First-principles data

Formula	Symmetry	Case	Functional	Electron effective mass [m_e]
Cd2MgO4Zn	Pm	uniaxial [001] strain of +2%	PBEsol	0.14